- bilayer of GaSe-type Ga2SeTe (Se-Ga-Ga-Te from the bottom) on SnSe2 midway between AbC AbbA and AbC BccB stacking, sites lettered from the bottom, anions in capitals, strained to a common lattice: LDA (remark: not checked against measurements; rough, as the gap is nearly or fully closed) energy relative to AbC AbbA stacking 28.64 meV per unit cell, interlayer spacing between the facing atomic planes 3.059 Å, electrostatic potential step (vacuum above minus below) 549.6 mV